Computed values

1. α-cristobalite SiO2(101) with 4.9 single silanols per nm², band of the O-H stretch of hydrogen-bonded OH bonded to Si (one mode per cell) at the reacting site after the step O-SiMe3* + AlMe2(OiPr) → O-AlMe(OiPr)* + SiMe4 (earlier: SiMe3(NMe2) binds at O-H and loses NMe2 as HNMe2), 1.6 nm² cell: r2SCAN+rVV10 (remark: such values missed their lab check in r2SCAN+rVV10; the product may have lower forms; rough for a hydrogen-bonded group) Morse-corrected vibrational frequency 2530 cm⁻¹